Calculations on an In atom (bonded to 5 O; 3.51 Å from the defect) at interstitial H (charge -1; as H on metal; nearest metals Ga at 1.6 Å, Zn at 1.7 Å, In at 2.9 Å, Zn at 3.0 Å and Zn at 3.5 Å) in non-crystalline InGaZnO4 with HSE06 on r2SCAN geometries (remark: such values missed their lab check, which had only other elements; a learned potential made the glass; usually not the lowest form at this charge; includes a lasting rearrangement of the glass) yield a C_Q (e²qQ/h) of ¹¹⁵In of 338 MHz.